1. orthorhombic ordered NbAs0.5P0.5 [Imm2], (010) surface plane, 5.1 Å slab: optB88-vdW work function 4.64 eV
2. 1T-TiSe2 [P-3m1], sheet, 4 layers: PBE+D3(BJ) cleavage energy 0.62 J/m²
3. cubic Co [Fm-3m], point defect N_i^0, supercell size: 27 atoms, reference: pure elements: SevenNet-0 (machine-learned potential) formation energy 0.92 eV
4. tetragonal Br8 Cs4 Fe1 Li1 [P4/mmm], point defect v_Cs^0, 28-site supercell: PBEsol (remark: doubtful: the moment doesn't fit the electron count, so bands are partly filled on this k-mesh) computed gap between filled and empty levels 0.000 eV